PdNiGe in P31m, no. 157, Ga_Ge center (next to 6 Ni and 3 Pd), 1 in 9; DFT-PBEsol; density of electronic states g(E) within roughly 0.4 eV on either side of the Fermi level 0.366 states/eV per atom